Simulation summary

Calculations on perovskite LaScO3 ((001) film at +3% biaxial strain, space group P21/m) with r2SCAN+rVV10 (remark: not checked against measurements) yield a total-energy difference (strained minus stress-free cell) of 107.7 meV per formula unit and an average in-plane stress σ$_{avg}$ (> 0 for tension) of 8.3 GPa. Calculations on perovskite-type SrZrO$_{3}$ ((001)-oriented film under +1% biaxial strain, Pnma phase) with LDA (remark: not checked against measurements) yield a total-energy difference (strained minus stress-free cell) of 12.8 meV per formula unit and an average in-plane stress σ$_{avg}$ (> 0 for tension) of 3.0 GPa. With r2SCAN+rVV10, we obtain for oxygen-deficient Al-doped rutile TiO$_{2}$ (2 Ti-site Al and 1 O vacancy in 16 f.u.) (most stable configuration found, (101)-oriented film, +1% in-plane biaxial strain, P1 symmetry) (remark: not checked against measurements; the rutile cell can't hold a distortion that may lower it; for one orientation of the dopants) a total-energy difference (strained minus stress-free cell) of 6.7 meV per formula unit and an average in-plane stress σ$_{avg}$ (> 0 for tension) of 3.3 GPa. With LDA, we obtain for r-TiO$_{2}$ (rutile phase) (C2/m structure, (111) layer retaining 50% of its full misfit strain on RuO$_{2}$) (remark: not checked against measurements; its symmetry isn't settled) a total-energy difference (strained minus stress-free cell) of 7.8 meV per formula unit, an average in-plane stress σ$_{avg}$ (> 0 for tension) of -2.3 GPa, an in-plane misfit strain from the basal lattice constant (tensile positive) of -1.33 % and an in-plane strain ε$_{c}$ imposed through lattice constant c (tensile > 0) of 2.71 %. With LDA, we obtain for perovskite-type LaLuO$_{3}$ (P21/m phase, (001) film, biaxial strain of -2%) (remark: not checked against measurements) a total-energy difference (strained minus stress-free cell) of 51.0 meV per formula unit and an average in-plane stress σ$_{avg}$ (> 0 for tension) of -6.0 GPa. With PBEsol, we obtain for rutile TiO2 with 2 Al for Ti and 1 O vacancy in 8 formula units (lowest arrangement found, (110) film strained 50% of the way to the lattice of IrO2, space group Cm) (remark: not checked against measurements) a total-energy difference (strained minus stress-free cell) of 33.0 meV per formula unit, an average in-plane stress σ$_{avg}$ (> 0 for tension) of 5.3 GPa, an in-plane misfit strain from the basal lattice constant (tensile positive) of -0.83 % and an in-plane strain ε$_{c}$ imposed through lattice constant c (tensile > 0) of 3.51 %. With PBEsol, we obtain for RP Ba$_{2}$TiO$_{4}$ (I4/mmm phase, (001) film, biaxial strain of -2%) (remark: not checked against measurements) a total-energy difference (strained minus stress-free cell) of 58.5 meV per formula unit and an average in-plane stress σ$_{avg}$ (> 0 for tension) of -5.0 GPa. Calculations on B1 MgO with 1 substitutional Be on the Mg sublattice per 16-formula-unit supercell ((001) film, +1% epitaxial strain, Cm phase) with r2SCAN+rVV10 (remark: not checked against measurements) yield a total-energy difference (strained minus stress-free cell) of 3.5 meV per formula unit and an average in-plane stress σ$_{avg}$ (> 0 for tension) of 3.0 GPa. With LDA, we obtain for rutile TiO2 with 1 Si for Ti in 8 formula units ((110) film at -2% biaxial strain, space group C2/m) (remark: not checked against measurements; for one orientation of the dopants) a total-energy difference (strained minus stress-free cell) of 47.1 meV per formula unit and an average in-plane stress σ$_{avg}$ (> 0 for tension) of -13.1 GPa. Calculations on r-TiO$_{2}$ (rutile phase) (C2/c structure, (111) layer retaining 25% of its full misfit strain on MoO$_{2}$) with PBEsol (remark: not checked against measurements) yield a total-energy difference (strained minus stress-free cell) of 5.1 meV per formula unit, an average in-plane stress σ$_{avg}$ (> 0 for tension) of 2.3 GPa, an in-plane misfit strain from the basal lattice constant (tensile positive) of 1.37 % and an in-plane strain ε$_{c}$ imposed through lattice constant c (tensile > 0) of -1.41 %. With r2SCAN+rVV10, we obtain for the 8-formula-unit SrTiO$_{3}$ perovskite supercell with 4 Ba substituted for Sr (one quasi-random cell, (001) film at +3% biaxial strain, space group Ama2) (remark: not checked against measurements; for one orientation of the dopants) a total-energy difference (strained minus stress-free cell) of 57.5 meV per formula unit and an average in-plane stress σ$_{avg}$ (> 0 for tension) of 4.6 GPa. Calculations on the 8-formula-unit SrTiO$_{3}$ perovskite supercell with 4 Ca substituted for Sr (one quasi-random cell, (001) film at 0% biaxial strain, space group Pm) with PBEsol (remark: not checked against measurements; the perovskite cell's tilts and polarity may come from its cation order; for one orientation of the dopants) yield a total-energy difference (strained minus stress-free cell) of 4.6 meV per formula unit. Calculations on RP Ba$_{3}$Hf$_{2}$O$_{7}$ (I4/mmm phase, (001) film, biaxial strain of 0%) with PBEsol (remark: not checked against measurements) yield a total-energy difference (strained minus stress-free cell) of 0.0 meV per formula unit and an average in-plane stress σ$_{avg}$ (> 0 for tension) of 0.0 GPa. With PBEsol, we obtain for Ruddlesden-Popper Sr3Ti2O7 ((001) film at 0% biaxial strain, space group I4/mmm) (remark: not checked against measurements) a total-energy difference (strained minus stress-free cell) of 0.0 meV per formula unit and an average in-plane stress σ$_{avg}$ (> 0 for tension) of 0.0 GPa. Calculations on r-TiO$_{2}$ (rutile phase) (P21/c phase, (101) film, biaxial strain of -1%) with PBEsol (remark: not checked against measurements) yield a total-energy difference (strained minus stress-free cell) of 7.1 meV per formula unit and an average in-plane stress σ$_{avg}$ (> 0 for tension) of -3.8 GPa. With r2SCAN+rVV10, we obtain for perovskite SrTiO3 with 1 Zr for Ti in 4 formula units ((001) film at -2% biaxial strain, space group P4) (remark: not checked against measurements; for one orientation of the dopants) a total-energy difference (strained minus stress-free cell) of 22.2 meV per formula unit and an average in-plane stress σ$_{avg}$ (> 0 for tension) of -4.4 GPa. With r2SCAN+rVV10, we obtain for perovskite SrTiO3 with 3 Ba for Sr in 4 formula units (lowest arrangement found, (001) film at +3% biaxial strain, space group Pmm2) (remark: not checked against measurements; for one orientation of the dopants) a total-energy difference (strained minus stress-free cell) of 47.8 meV per formula unit and an average in-plane stress σ$_{avg}$ (> 0 for tension) of 4.1 GPa. With LDA, we obtain for perovskite-type CaTiO$_{3}$ (P21/m phase, (001) film, biaxial strain of -1%) (remark: not checked against measurements) a total-energy difference (strained minus stress-free cell) of 11.7 meV per formula unit and an average in-plane stress σ$_{avg}$ (> 0 for tension) of -3.8 GPa. Calculations on RP Sr$_{5}$Ti$_{4}$O$_{13}$ ((001) film clamped to the lattice of SrMoO3, space group Cmc21) with PBEsol (remark: not checked against measurements) yield a total-energy difference (strained minus stress-free cell) of 103.5 meV per formula unit, an average in-plane stress σ$_{avg}$ (> 0 for tension) of 3.4 GPa and an applied in-plane strain ε$_{∥}$ (biaxial, tensile > 0) of 1.68 %. Calculations on rutile TiO$_{2}$ codoped with 1 Al_Ti and 1 Ta_Ti per 8 f.u. (most energetically favorable configuration examined, (101) film epitaxially constrained to the MoO$_{2}$ lattice, symmetry P1) with r2SCAN+rVV10 (remark: not checked against measurements; for one orientation of the dopants) yield a total-energy difference (strained minus stress-free cell) of 110.6 meV per formula unit, an average in-plane stress σ$_{avg}$ (> 0 for tension) of 11.7 GPa, an in-plane misfit strain from the basal lattice constant (tensile positive) of 5.84 % and an in-plane strain ε$_{c}$ imposed through lattice constant c (tensile > 0) of -5.96 %. Calculations on TiO$_{2}$ anatase (P41212 phase, epitaxially strained in the (001) plane to match SrRuO$_{3}$) with PBEsol (remark: not checked against measurements) yield a total-energy difference (strained minus stress-free cell) of 68.8 meV per formula unit, an average in-plane stress σ$_{avg}$ (> 0 for tension) of 8.2 GPa and an applied in-plane strain ε$_{∥}$ (biaxial, tensile > 0) of 3.46 %. With LDA, we obtain for r-TiO$_{2}$ (rutile phase) (P21/c structure, (101) layer retaining 50% of its full misfit strain on RhO$_{2}$) (remark: not checked against measurements) a total-energy difference (strained minus stress-free cell) of 4.4 meV per formula unit, an average in-plane stress σ$_{avg}$ (> 0 for tension) of -3.0 GPa, an in-plane misfit strain from the basal lattice constant (tensile positive) of -1.35 % and an in-plane strain ε$_{c}$ imposed through lattice constant c (tensile > 0) of 2.43 %. With LDA, we obtain for perovskite-type BaSnO$_{3}$ (R$\bar{3}$c phase, (111) film, biaxial strain of 0%) (remark: not checked against measurements; its symmetry isn't settled) a total-energy difference (strained minus stress-free cell) of 0.0 meV per formula unit and an average in-plane stress σ$_{avg}$ (> 0 for tension) of -0.1 GPa. Calculations on rutile TiO2 with 2 Al for Ti and 1 O vacancy in 8 formula units (lowest arrangement found, (110) film strained 50% of the way to the lattice of RuO2, space group Cm) with LDA (remark: not checked against measurements) yield a total-energy difference (strained minus stress-free cell) of 19.1 meV per formula unit, an average in-plane stress σ$_{avg}$ (> 0 for tension) of 4.1 GPa, an in-plane misfit strain from the basal lattice constant (tensile positive) of -0.82 % and an in-plane strain ε$_{c}$ imposed through lattice constant c (tensile > 0) of 2.57 %.